First-principles data

Compound & Symmetry & System & Theory & Remark & Result \\
\hline
ordered ZnS$_{0.4}$Se$_{0.4}$Te$_{0.2}$ & Imm2 & - & PBEsol & - & Hill-averaged shear modulus G$_{H}$ 29.40 GPa; VRH-averaged elastic modulus E 77.04 GPa; Poisson's ratio ν$_{H}$ in the Hill approximation 0.310; longitudinal sound speed in the polycrystalline material 4.583 km/s; polycrystalline transverse sound velocity 2.405 km/s \\
AgCo(10-10) slab & R-3m & slab thickness = 3.9 Å & LDA & - & workfunction 4.78 eV \\
TaMoC2 & P-6m2 & (11-20) surface, 5.9 Å film & PBEsol & - & D(E) averaged from about 0.2 eV below to about 0.2 eV above E$_{F}$ 0.688 states/eV per atom \\
monoclinic CrCl$_{3}$ & - & 2D form, 1L & vdW-DF & doubtful & electron effective mass m* 8.62 m_e \\
Ti$_{2}$HfWO$_{8}$ & P2 & - & MACE-MPA-0 (machine-learned potential) & - & B$_{0}$ 151 GPa \\
Ga$_{3}$P$_{2}$As & P-4m2 & neutral missing arsenic atom, 24-site supercell & PBEsol & doubtful & cell spin magnetic moment 0.335 μB; maximum atom-resolved spin moment 0.034 μB \\
HfZrTiSiO8 & I-4m2 & - & MACE-MPA-0 (machine-learned potential) & - & elastic-constant Debye temperature T$_{D}$ 517.5 K \\
HfSe$_{2}$ & P-3m1 & nitrogen substituting for selenium, biaxial ε$_{∥}$ = -0.5% on (0001), 25% N & PBE+D3(BJ) & - & lattice parameter a 3.697 angstrom; lattice parameter c 5.474 angstrom; average nearest-neighbor distance at the 3-coordinate dopant site 2.187 angstrom; volume change per atom -10.16 % \\